Calculated properties

The (100) surface of Ca2Cu3O5 (Cmmm) (7.7 Å film) was studied in HISS, where its workfunction equals 5.1 eV.

A neutral Te monovacancy in Y₁₀In₃Te₃ (P6̄2m, #189) (32-atom host supercell) was studied in r2SCAN meta-GGA, where its electronic DOS in a window of about ±0.4 eV centered on the Fermi energy equals 0.781 states/eV per atom.

MgHgS₂ (R3̄m, #166) was studied in HSE06 hybrid DFT, where its computed largest energy gap near the Fermi level equals 2.508 eV and its computed electronic gap between occupied and empty levels equals 2.508 eV.

Ti₅O₂ (C2/c, #15) was studied in DFT (PBEsol), where its Debye temperature from elastic constants equals 585.1 K.

Within HSE06 hybrid DFT, Mg₂LaY₂ (Cmcm, #63) (remark: doubtful: it includes the strain energy of another functional's geometry) is found to have a formation energy per atom of -0.1 eV atom⁻¹.

Within MACE-MPA-0 (machine-learned potential), SrNiAl₂(112̄0) (R3̄m, #166) (6.3 Å slab) is found to have a surface energy per unit area of 1.0 J/m^2.

BaHfAs₂(112̄0) (P6₃/mmc, #194) (4.0 Å slab) was studied in HSE06 hybrid DFT, where its electron affinity (EA) equals 2.7 eV.

Within HISS, the (110) surface of YB6 (Pm-3m) (8.6 Å film) is found to have a workfunction of 5.4 eV. In experiments on YB6 (Pm-3m), the work function is 2.2 eV.

Sc₂InN₃(001) (Pmmn, #59) (9.6 Å slab) was studied in HSE12 (remark: doubtful: it includes the strain energy of another functional's geometry), where its surface energy per unit area equals 2.0 J/m^2.

Within mBEEF, Mg₄CuZn(100) (I422, #97) (9.8 Å slab) (remark: doubtful: it includes the strain energy of another functional's geometry) is found to have a surface energy per unit area of 1.0 J/m^2.

Within r2SCAN meta-GGA, the (110) surface of IrRhIn2 (Fm-3m) (6.8 Å film) (remark: doubtful) is found to have an electronic DOS in a window of about ±0.2 eV centered on the Fermi energy of 0.559 states/eV per atom.

Within PET-OMat-S (machine-learned potential), Pd₄As(001) (P4̄2₁c, #114) (11.3 Å slab) is found to have a surface energy per unit area of 1.3 J/m^2.

Within DFT (PBEsol), Pb₃SSe₂(100) (P2₁/m, #11) (14.8 Å slab) is found to have an ionisation energy of 4.7 eV.

A neutral Na-on-Ba antisite (site 1 of 2) in NaBa3Ta2O9 (P-3m1) (30-atom cell) was studied in rMS-RPBEl, where its electronic DOS in a window of about ±0.4 eV centered on the Fermi energy equals 0.685 states/eV per atom.

A neutral Pb monovacancy (next to 1 S, 4 Se and 1 Te) in Pb₄S₂SeTe (Pm, #6) (supercell size: 32 atoms, reference: pure elements) was studied in SG4 (remark: doubtful: it includes the strain energy of another functional's geometry), where its E_f equals 2.2 eV.

Within SOGGA11, Sc₂PSb (C2/m, #12) is found to have an electronic DOS in a window of about ±0.4 eV centered on the Fermi energy of 0.269 states/eV per atom.